DFT results

Mn on the Si site (Mn_Si) in α-trisilicon tetranitride [P31c] was studied in the study of a defect in DD-RSH-CAM (with r2SCAN's lattice and size correction), where its donor level below the CBM (DD-RSH-CAM) equals 6.53 eV, its DD-RSH-CAM acceptor transition level of the defect relative to the valence band maximum equals 1.69 eV and its distance of the deepest charge transition level from the closer band edge, calculated with DD-RSH-CAM equals 3.42 eV. Within r²SCAN, the (321) surface of Nb6GaSn [Pm-3] is found to have a workfunction of 3.93 eV. tetragonal BaCu2O2 [I4_1/amd] was studied in HSE, where its theoretical direct gap Eg^dir equals 2.59 eV and its theoretical band-gap energy (incl. SOC) equals 2.56 eV. Within r2SCAN+rVV10, monoclinic La3Cu2In3 [C2/m] is found to have a calculated density of 7.25 g/cm³, a formation energy with respect to competing phases of 42 meV per atom, an energy of cohesion of 4.08 eV atom⁻¹ and a D(EF) of 0.82 per eV per atom. Within r²SCAN, orthorhombic BaSr2Au8Sn3 [Pnnm] is found to have a shear modulus G of 23 GPa and a Young's modulus of 62 GPa. orthorhombic YHf4N6 [Cmcm] was studied in r²SCAN, where its elongation of the equilibrium crystal habit equals 1.11, its equilibrium morphology flatness equals 1.039, its relative area of the most exposed facet family in the Wulff construction equals 40 %, its average surface energy of the equilibrium crystal shape equals 1.85 J/m² and its energy of formation of a 5 nm nanocrystal equals -1.773 eV atom⁻¹. Within r2SCAN+rVV10, monoclinic ordered Ge0.5Si0.5S2 [P2_1/c] is found to have an enthalpy of formation of -0.57 eV atom⁻¹. Within r2SCAN+rVV10, AgMnBr4 [P21/c] is found to have an enthalpy of formation of -0.76 eV atom⁻¹. Mg5Ni9P7 [P-6] was studied in r²SCAN, where its enthalpy of formation equals -0.64 eV atom⁻¹. triclinic Ag3Cu3P2S8 [P1] was studied in DD-RSH-CAM with spin-orbit coupling, where its offset of the lowest direct gap above the band gap calculated with DD-RSH-CAM equals 0.17 eV. Tc on the Mo site (Tc_Mo) in monoclinic Ba7Sr5Mo4N16 [P2_1] was studied in r2SCAN, against HSE06's band edges, where its donor ionisation energy (EC − ED) equals 0.74 eV and its deepest defect level measured from the nearest band edge equals 0.74 eV. tetragonal ZnIn2SnN4 [I-42m] was studied in HSE, where its theoretical band gap Eg equals 0.80 eV.